Simulation summary

Formula; Case; Method; Remark; Harmonic wavenumber [1/cm]
Q³ α-cristobalite SiO2(101) surface (4.9 SiOH nm⁻²); "band of the Hf-O stretch of O bonded to Ge and Hf (mixed with the Ge-O stretch of O bonded to Ge and Hf; one mode per cell) at the reacting site after the step Ge-O-H* + HfCl4 → Ge-O-HfCl3* + HCl (earlier: GeCl4 binds at O-H and loses Cl as HCl, then H2O replaces the grafted group's Cl with OH, releasing HCl (three times)), 1.6 nm² cell"; PBEsol; "such values missed their lab check in r2SCAN+rVV10; the product may have lower forms"; 523